| formula | symmetry | system | functional | remark | result |
|---|---|---|---|---|---|
| PdTl2 | I4/mcm | (101) surface, 4.4 Å film | PET-OMat-S (machine-learned potential) | - | E_surf 0.42 J m⁻² |
| Ca3Y3P3Te2S | Cm | - | HSE | - | mean atomic volume 26.0 A^3/atom |
| scandium titanium tin oxide Sc2Ti2Sn2O | I4/mmm | neutral oxygen vacancy defect, 35-atom cell, from the pure elements | r²SCAN | - | E_form 5.51 eV |
| Y-Rh-Pd compound Y2RhPd | Fm-3m | (110)-oriented surface, 7.3 Å film | r²SCAN | - | average nearest-neighbor distance 2.907 Å; z_max − z_min of the slab's atomic positions 4.915 Å; minimum interatomic distance 2.794 Å |
| YSc2RhAl3Si2 | Amm2 | neutral scandium vacancy defect, 36-atom cell | GGA-PBEsol | - | density of states N(E) averaged over approximately EF ± 0.4 eV 0.324 states/eV per atom |
| Heusler FeCo2Ge | - | gallium substituting for germanium, 1 in 8 | GGA-PBEsol | - | density of states N(E) averaged over approximately EF ± 0.4 eV 1.051 states/eV per atom; near-EF spin polarization -63.88 %; total spin moment ms of the cell 43.62 μB; maximum local spin moment 2.821 μB |
| magnesium aluminum hafnium oxide MgAl2HfO6 | R3 | - | MACE-MPA-0 (machine-learned potential) | - | bulk elastic modulus 168 GPa |
| cadmium tin oxide CdSnO2 | P1 | neutral tin vacancy defect (site 1 of 3), 24-atom cell | LDA | - | total spin moment ms of the cell 0.001 μB; maximum local spin moment 0.000 μB |
| In5N2P3 | Cm | - | SevenNet-l3i5 (machine-learned potential) | - | mean atomic volume 21.3 A^3/atom |
| MgAg2SiS4 | I-42m | - | r²SCAN | - | conduction-band effective mass 0.25 m_0 |
| Sr-Pd-In compound Sr2Pd2In3 | C2/m | (001)-oriented surface, 20.9 Å film | HSE | - | calculated E_gap 0.00 eV |
| Pd-Cu-Ga compound Pd7Cu4Ga | P-3m1 | (10-10)-oriented surface, 3.7 Å film | GGA-PBEsol | - | density of states N(E) averaged over approximately EF ± 0.2 eV 0.717 states/eV per atom |
| zircon-type NdCrO4(110) surface | - | 5.1 Å film | SOGGA | - | density of states N(E) averaged over approximately EF ± 0.2 eV 0.922 states/eV per atom; near-EF spin polarization 99.90 %; maximum local spin moment 2.972 μB |
| barium titanium oxide Ba2TiO4 | P21/c | gallium substituting for titanium, 1 in 4 | DD-PBE0 | doubtful | calculated max. energy gap near EF 3.271 eV |
| Ta6Mo | R-3 | (10-10) surface, 10.5 Å film | PET-OMAD-S (machine-learned potential) | - | E_surf 2.82 J m⁻² |
| lanthanum palladium silver phosphide La2Pd3AgP4 | P-4m2 | - | HISS | - | density of states N(E) averaged over approximately EF ± 0.4 eV 0.244 states/eV per atom |
| TiRhPtZn | I-4m2 | (100) surface, 6.0 Å film | vdW-DF2 | - | WF 4.84 eV |
| K2BaMnV2O8 | P-3m1 | neutral manganese-on-vanadium antisite defect, 28-atom cell | B3LYP | - | calculated max. energy gap near EF 3.359 eV; calculated HOMO-LUMO energy gap ΔEHL 3.359 eV; total spin moment ms of the cell 12 μB; maximum local spin moment 4.407 μB |
| tin germanide SnGe2 | Pmm2 | - | BLYP | - | density of states N(E) averaged over approximately EF ± 0.4 eV 0.088 states/eV per atom |
| CoSi4 | P3121 | As substituting for Si (site 2 of 3), 1 in 24 | r²SCAN | - | density of states N(E) averaged over approximately EF ± 0.4 eV 0.200 states/eV per atom |
| barium palladium silver antimonide Ba2PdAg3Sb4 | P-4m2 | copper substituting for silver (4-fold site), 1 in 12 | r2SCAN+SOC | - | density of states N(E) averaged over approximately EF ± 0.4 eV 0.406 states/eV per atom |
| AgP2F12 | P-1 | - | r²SCAN | doubtful: it includes the strain energy of another functional's geometry | ΔEf -2.46 eV atom⁻¹ |
| Cu4CaCdSi2Te8 | Amm2 | - | GGA-PBEsol | - | ΔEf -0.24 eV atom⁻¹ |
| KAu3Sn3 | Pmmn | (001) surface, 9.3 Å film | HSE | - | density of states N(E) averaged over approximately EF ± 0.2 eV 0.355 states/eV per atom |
| copper nickel oxide Cu2NiO3 | Pmmn | (010)-oriented surface, 4.7 Å film | HSEsol | not the ground state; doubtful: it includes the strain energy of another functional's geometry | E_surf 1.78 J m⁻² |
| ordered Sc0.75Ga0.25N | C2/m | neutral gallium vacancy defect, 32-atom cell | GGA-PBEsol | doubtful | total spin moment ms of the cell 0.330 μB; maximum local spin moment 0.058 μB |
| Ir-Al compound IrAl3 | P42/mnm | (100)-oriented surface, 13.1 Å film | MACE-MPA-0 (machine-learned potential) | - | E_surf 1.76 J m⁻² |
| ZrAuCu | - | (100) film, about 8 Å thick, with Ag for the outermost Au | GGA-PBEsol | - | WF 4.01 eV |
| La-Sc-Zn compound LaSc5Zn4 | - | (101) film, about 10 Å thick (on the ordered crystal's own axes), with Hf for the outermost Sc | rev-vdW-DF2 | - | density of states N(E) averaged over approximately EF ± 0.2 eV 1.266 states/eV per atom |
| ordered W0.75Mo0.25S2 | P-6m2 | neutral sulfur-on-molybdenum antisite defect, 48-atom cell, from the pure elements | SevenNet-l3i5+D3(BJ) (machine-learned potential) | - | E_form 5.39 eV |
| ordered Ga0.4Al0.6P0.2As0.8 | Imm2 | - | GGA-PBEsol | - | mean atomic volume 22.3 A^3/atom |
| hexagonal Laves phase ZrV2 | - | molybdenum substituting for vanadium (site 2 of 2), 1 in 24 | PET-OMAD-S (machine-learned potential) | - | substitution energy -0.40 eV |